First-principles data

Crystal & Space group & Theory & Distance to the next valence band of its spin [eV] \\
\hline
LiUI4Br2 & C2/m & r2SCAN+rVV10 & 0.05 \\